trigonal Hg₆S₃Te₂Se (P31m)
functional: revTPSS
remark: doubtful: it includes the strain energy of another functional's geometry
ΔEf: -0.07 eV atom⁻¹

monoclinic PtSSe (C2/m), +4.5% biaxial strain in the (010) plane
functional: PBE+D3(BJ)
average volume per atom: 20.1 Å³ per atom